Computed values

crystal & space group & system & method & remark & highest zone-center phonon frequency [cm⁻¹] \\
\hline
CdV$_{4}$GaC$_{2}$ & P-6m2 & - & GGA-PBEsol & without LO-TO splitting & 730 \\
TiSe$_{2}$I$_{2}$ & C2/m & - & HSE06+D3 & without LO-TO splitting & 357 \\
CoPdNi$_{4}$ & P3m1 & +2.4% [11-20] uniaxial strain, lateral dimensions fixed & r²SCAN & without LO-TO splitting & 276 \\
TiSi4C5 & I-4 & +2.4% biaxial strain in the (001) plane & GGA-PBEsol & without LO-TO splitting & 781 \\